DFT results

substitutional nitrogen impurity (N_O) in low-density (5.53 g cm⁻³) amorphous InGaZnO$_{4}$, Fermi level at E$_{c}$, μ referenced to ½E[N$_{2}$] and ½E[O$_{2}$] / DD-PBE0 (remark: a learned potential made the glass; not checked against measurements, and a related check on crystals missed; a single hole may be bound too weakly) / σ of the defect formation energy E^f over all sampled sites for q = 0 0.20 eV
F_i defect in amorphous In-Ga oxide, cation ratio In:Ga = 1:2, electron chemical potential at the CBM, ½F$_{2}$ as the reservoir / HISS (remark: a learned potential made the glass; not checked against measurements) / σ of the defect formation energy E^f over all sampled sites for q = -1 0.32 eV